Simulation summary

Formula	Space group	Case	Theory	Remark	Result
AlZr2C	No. 166	using the Zr2GaC cell parameters	vdW-DF3-opt1	-	density of states N(E) averaged over approximately EF ± 0.2 eV 0.382 states/eV per atom; ⟨vF⟩ 4.563 10⁵ m/s
Zn3SSe2	No. 71	-	LDA (VWN)	-	density of states N(E) averaged over approximately EF ± 0.2 eV 0.306 states/eV per atom
GaAlAu4Mg2Ca2	No. 21	(010)-plane biaxial strain: -4.5%, cell clamped out of plane	DFT-r2SCAN	doubtful	density of states N(E) averaged over approximately EF ± 0.2 eV 0.381 states/eV per atom
YB2C2	No. 127	using the LaB2C2 cell parameters	SCAN	-	density of states N(E) averaged over approximately EF ± 0.2 eV 0.196 states/eV per atom
Ni6VTa	No. 65	-	PBEsol+SOC	-	density of states N(E) averaged over approximately EF ± 0.2 eV 0.558 states/eV per atom
GaSr5	No. 123	using the Ca5Ga cell parameters	DFT-PBEsol	-	density of states N(E) averaged over approximately EF ± 0.2 eV 1.042 states/eV per atom; direction-averaged ωp 2.292 eV; intraband plasma energy for polarisation parallel to the basal plane 2.687 eV; free-carrier plasma energy in the c direction 1.151 eV; ρ × λ (directional average) 29.59 10⁻¹⁶ Ω m²; ab-plane ρ × λ 22.06 10⁻¹⁶ Ω m²
Rb2CrBr4	I4/mmm	on the lattice of Rb2CrCl4	OFR2	-	density of states N(E) averaged over approximately EF ± 0.2 eV 0.134 states/eV per atom; spin polarisation near the Fermi level 100 %; largest atomic spin magnetic moment 3.708 μ_B
Ir2LaBaGe6	No. 38	-	DFT-HSE06	-	density of states N(E) averaged over approximately EF ± 0.2 eV 0.245 states/eV per atom
WAs2 (tungsten diarsenide)	No. 12	uniaxial [010] strain of +2%	DFT-PBEsol	-	density of states N(E) averaged over approximately EF ± 0.2 eV 0.397 states/eV per atom; strain energy 4.155 meV per atom; uniaxial stress (+ tensile, − compressive) 3.774 GPa
Ti2NbZrN4	No. 25	using the ZrNbW2N4 cell parameters	AM05	-	density of states N(E) averaged over approximately EF ± 0.2 eV 0.511 states/eV per atom
ZnAgAu2	No. 123	at 6 gigapascals	DFT-PBEsol	-	density of states N(E) averaged over approximately EF ± 0.2 eV 0.267 states/eV per atom; ⟨vF⟩ 10.57 10⁵ m/s
MnNb2	No. 140	-	WC	-	density of states N(E) averaged over approximately EF ± 0.2 eV 1.318 states/eV per atom; spin polarisation near the Fermi level -0.29 %; largest atomic spin magnetic moment 0.951 μ_B
RhPdZnAl	P4mm	-	DFT-HSE06	-	density of states N(E) averaged over approximately EF ± 0.2 eV 0.213 states/eV per atom; ⟨vF⟩ 8.069 10⁵ m/s; Hill-averaged shear modulus GH 72.37 GPa; aggregate Young's modulus Y (VRH) 190.9 GPa; C11 245.3 GPa; C12 147.4 GPa
GaCuZnIr	No. 216	-	r²SCAN+rVV10+SOC	-	density of states N(E) averaged over approximately EF ± 0.2 eV 0.380 states/eV per atom; ⟨vF⟩ 7.852 10⁵ m/s
Cu3Ag5	No. 123	uniaxial [110] strain of +0.75%	rMS-RPBEl	-	density of states N(E) averaged over approximately EF ± 0.2 eV 0.277 states/eV per atom
AlRh4Mg3	No. 123	-	mBEEF	-	density of states N(E) averaged over approximately EF ± 0.2 eV 0.368 states/eV per atom
In3CdBa	No. 119	uniaxial [100] strain of -2%	DFT-PBEsol	-	density of states N(E) averaged over approximately EF ± 0.2 eV 0.303 states/eV per atom; strain energy 1.810 meV per atom; uniaxial stress (+ tensile, − compressive) -1.160 GPa
V2LaBaO5	No. 123	-	PBEsol+U	-	density of states N(E) averaged over approximately EF ± 0.2 eV 0.168 states/eV per atom; spin polarisation near the Fermi level 53.20 %; largest atomic spin magnetic moment 2.038 μ_B
Hf2Zr2CN	Cmmm	-	WC	-	density of states N(E) averaged over approximately EF ± 0.2 eV 0.561 states/eV per atom
Sc3Ru2Pt	Cmmm	-	r²SCAN+rVV10	-	density of states N(E) averaged over approximately EF ± 0.2 eV 0.417 states/eV per atom
Pt5Rh	No. 12	-	AM05	-	density of states N(E) averaged over approximately EF ± 0.2 eV 1.869 states/eV per atom
Hf6TeSe3	Amm2	+1.5% biaxial strain in the (001) plane	rVV10	-	density of states N(E) averaged over approximately EF ± 0.2 eV 0.403 states/eV per atom; strain energy 7.167 meV per atom; average in-plane stress (σxx + σyy)/2 (tensile > 0) 3.158 GPa
Ga2ScLa	No. 123	-	r²SCAN+SOC	-	density of states N(E) averaged over approximately EF ± 0.2 eV 0.560 states/eV per atom; ⟨vF⟩ 4.102 10⁵ m/s
B11 AgTi	No. 129	strained +2.4% in shear between [100] and [001]	OFR2	-	density of states N(E) averaged over approximately EF ± 0.2 eV 0.423 states/eV per atom; ⟨vF⟩ 4.200 10⁵ m/s; strain energy 2.065 meV per atom; σ_shear 1.621 GPa